Simulation summary

Crystal; Symmetry; Functional; Remark; Incompressibility [GPa]
tetragonal intermetallic Hf₃Sc₂Zn; P4/mmm, No. 123; HSE06; -; 87
orthorhombic intermetallic Ti₂Ni₂Ga; Cmmm, No. 65; PBEsol; -; 134
TaTiMn; Imma; PBEsol; doubtful: it relaxed to a cell whose proportions differ from the given one's by over 8%; 208
CoGaGe; F-43m; HSE06; -; 143